Simulation summary

Task: estimate the PBEsol result for FeNi3Al4 (P4/mmm, No. 123) ((100) biaxial strain, ε = +1.2%).
Answer: mean density of states in a window of roughly ±0.2 eV centred on EF 0.592 states/eV per atom, E_strained − E_unstrained 2.786 meV atom⁻¹ and average in-plane stress (tensile positive) 3.088 GPa

Task: estimate the PBEsol result for ZrV5Sn2 (P-4m2).
Answer: mean density of states in a window of roughly ±0.2 eV centred on EF 1.150 states/eV per atom